First-principles data

compound; symmetry; case; functional; remark; result
BiSrAsO6; P312, no. 149; +2.4% (0001) biaxial strain; DSH; -; calculated band gap 4.3 eV
Ru2Ta; I4/mmm, no. 139; -; r2SCAN; -; "density 14.06 g/cm³; mean distance to the nearest neighbour 2.640 Å; lattice constant a 2.759 Å; lattice constant c 11.88 Å; mean distance from the Ta site to its 12 nearest neighbours 2.844 Å"
AlSc2P; Cmcm, no. 63; -; PET-OMat-S (machine-learned potential); without LO-TO splitting; top optical phonon 401 cm-1
ZnMgSSe; R3m, no. 160; -; optB86b-vdW+U; -; volume 23 Å³/atom